At the r2SCAN level, Cr4RuIr3 (space group I4/mmm) shows a mean Bader basin volume V$_{Bader}$ of Cr of 9.7 Å³, a mean Bader basin volume V$_{Bader}$ of Ru of 15.8 Å³ and a mean Bader basin volume V$_{Bader}$ of Ir of 17.9 Å³. At the r²SCAN+U level, TlFe(SO4)2 (space group R-3) shows a mean Bader basin volume V$_{Bader}$ of Tl of 30.8 Å³, a mean Bader basin volume V$_{Bader}$ of Fe of 7.5 Å³, a mean Bader basin volume V$_{Bader}$ of S of 3.5 Å³ and a mean Bader basin volume V$_{Bader}$ of O of 15.1 Å³. According to r²SCAN+U, monoclinic rubidium silver plutonium bromide (Rb$_{2}$AgPuBr$_{6}$) (space group No. 14) has a mean Bader basin volume V$_{Bader}$ of Rb of 29.7 Å³, a mean Bader basin volume V$_{Bader}$ of Ag of 20.5 Å³, a mean Bader basin volume V$_{Bader}$ of Pu of 21.4 Å³ and a mean Bader basin volume V$_{Bader}$ of Br of 40.8 Å³. At the r²SCAN+rVV10 level, orthorhombic C$_{6}$H$_{8}$MnO$_{4}$S$_{2}$ (space group No. 18) shows a mean Bader basin volume V$_{Bader}$ of Mn of 10.6 Å³, a mean Bader basin volume V$_{Bader}$ of H of 5.6 Å³, a mean Bader basin volume V$_{Bader}$ of C of 7.5 Å³, a mean Bader basin volume V$_{Bader}$ of O of 15.4 Å³ and a mean Bader basin volume V$_{Bader}$ of S of 22.9 Å³.